{"compound": "Ca₃O₃₂P₈V₄Zn", "space_group": "C2/m, no. 12", "method": "r²SCAN+U", "magnetization M [μB per atom]": 0.0}
{"compound": "B20 RhGe", "space_group": "P213", "method": "r2SCAN", "magnetization M [μB per atom]": 0.0}
{"compound": "rock-salt SY", "space_group": "Fm3̄m, no. 225", "method": "r²SCAN+rVV10", "magnetization M [μB per atom]": 0.0}
{"compound": "Ni7AsP2", "space_group": "I4/mmm", "method": "r2SCAN", "remark": "the magnetic order is undecided", "magnetization M [μB per atom]": 0.0}
{"compound": "Gd(OH)S", "space_group": "Pnma", "method": "r2SCAN", "magnetization M [μB per atom]": 0.0}
{"compound": "Sc2VRe3", "space_group": "R-3m", "method": "r2SCAN", "remark": "the magnetic order is undecided", "magnetization M [μB per atom]": 0.0}
{"compound": "Sn₅Te₆", "space_group": "C2/m, no. 12", "method": "r²SCAN+rVV10", "magnetization M [μB per atom]": 0.0}
{"compound": "Ca2Ag2Al", "space_group": "Immm", "method": "r2SCAN", "magnetization M [μB per atom]": 0.0}
{"compound": "NiO₃₂W₈Zn₁₅", "space_group": "P1, no. 1", "method": "r²SCAN+U", "magnetization M [μB per atom]": 0.0}
{"compound": "LiNi₂Se₂", "space_group": "P3̄m1, no. 164", "method": "r2SCAN", "magnetization M [μB per atom]": 0.0}
{"compound": "Bi₁₁NbO₄₈Sc₁₂", "space_group": "C2, no. 5", "method": "r²SCANh", "magnetization M [μB per atom]": 0.0}
{"compound": "AlNaP₂S₆", "space_group": "Fdd2, no. 43", "method": "r2SCAN", "magnetization M [μB per atom]": 0.0}
{"compound": "Y2Rh3Sn5", "space_group": "Cmc21", "method": "r²SCAN+rVV10", "magnetization M [μB per atom]": 0.0}
{"compound": "P₂Ru₃", "space_group": "P3̄m1, no. 164", "method": "r2SCAN", "magnetization M [μB per atom]": 0.0}
{"compound": "NaO₁₂SSi₂TaTi", "space_group": "Cc, no. 9", "method": "r2SCAN", "magnetization M [μB per atom]": 0.0}
{"compound": "CaCoOSe", "space_group": "P6₃mc, no. 186", "method": "r²SCAN+rVV10", "magnetization M [μB per atom]": 0.0}
{"compound": "α-Y2Si2O7", "space_group": "P-1", "method": "r2SCAN", "magnetization M [μB per atom]": 0.0}
{"compound": "Mo₃N₂", "space_group": "R3̄m, no. 166", "method": "PBEsol", "magnetization M [μB per atom]": 0.0}
{"compound": "Ba₄HfO₁₂Ti₃", "space_group": "I4mm, no. 107", "method": "HSE06", "magnetization M [μB per atom]": 0.0}
{"compound": "SiTe", "space_group": "P3̄m1, no. 164", "method": "r²SCAN+rVV10", "magnetization M [μB per atom]": 0.0}
{"compound": "LaN₂Nb", "space_group": "R3̄m, no. 166", "method": "r2SCAN", "magnetization M [μB per atom]": 0.0}
{"compound": "F₄MgSn", "space_group": "C2, no. 5", "method": "r²SCAN+rVV10", "magnetization M [μB per atom]": 0.0}
{"compound": "CoBeSi2P4", "space_group": "I-4", "method": "r2SCAN", "magnetization M [μB per atom]": 0.4}
{"compound": "AgF₆Sn", "space_group": "P1̄, no. 2", "method": "r2SCAN", "magnetization M [μB per atom]": 0.0}
{"compound": "BiTe₂Tl", "space_group": "R3̄m, no. 166", "method": "HSE06+D3", "magnetization M [μB per atom]": 0.0}
{"compound": "Mg₂PtSi₂", "space_group": "C2/m, no. 12", "method": "r2SCAN", "magnetization M [μB per atom]": 0.0}
{"compound": "tongbaite (C₂Cr₃)", "method": "PBEsol", "magnetization M [μB per atom]": 0.0}
{"compound": "NaPd3B", "space_group": "Pm-3m", "method": "r2SCAN", "magnetization M [μB per atom]": 0.0}
{"compound": "AgGa₅Te₈", "space_group": "P4̄2m, no. 111", "method": "r²SCAN+rVV10", "magnetization M [μB per atom]": 0.0}
{"compound": "MoN₂", "space_group": "Fd3̄m, no. 227", "method": "r2SCAN", "magnetization M [μB per atom]": 0.0}
{"compound": "Mg₃RhSn", "space_group": "Cmcm, no. 63", "method": "PBEsol", "magnetization M [μB per atom]": 0.0}
{"compound": "HfN₅Tm₄", "space_group": "I4/m, no. 87", "method": "r2SCAN", "remark": "4f moments left out", "magnetization M [μB per atom]": 0.0}